DFT results

With LDA, we obtain for InScN2 (P3m1) (remark: doubtful: it includes the strain energy of another functional's geometry) a formation energy of -1.29 eV/atom.
Calculations on Ge2Sn3ZnO6 (P4mm) with r2SCAN+rVV10 yield an average volume per atom of 15.7 Å³/atom.
Calculations on Sc2Cu2Ga (P4/mbm) (+2.4% uniaxial strain along [110]) with r²SCAN yield an a-axis lattice constant of 6.967 angstrom, a unit-cell parameter c of 3.501 angstrom, a mass per unit volume of 5.606 g/cm³, a mean nearest-neighbor separation of 2.592 angstrom, a shortest Ga–neighbor distance in the first coordination shell of 2.730 angstrom and a longest Ga–neighbour distance in the first coordination sphere of 2.777 angstrom.
Calculations on Sr3LaRuZnO8 (Amm2) with r²SCAN yield an a-axis lattice constant of 5.568 angstrom, a b-axis lattice constant of 5.548 angstrom, a unit-cell parameter c of 12.59 angstrom, a mass per unit volume of 5.944 g/cm³, a mean nearest-neighbor separation of 2.114 angstrom and a shortest O–neighbor distance in the first coordination shell of 1.919 angstrom.